gaseous Rh(thd)⁺, cation of: (2,2,6,6-tetramethyl-3,5-heptanedionato)rhodium by ωB97M-V//ωB97X-D3(BJ) => spin multiplicity of the ground state 2
4H-SiC, C vacancy defect next to a Si vacancy defect, at the h site of Si and the k site of C, spin moment 1 μB in charge state +1 and 2 μB in charge state 0 by HISS (remark: the spin is unsure; may be a broken-symmetry spin state; such values missed their lab check) => luminescence band width at 0 K for capture of an electron by the defect with charge +1 0.35 eV, spectral width of the emission at T = 0 K (h⁺ capture, initial q = 0) 0.35 eV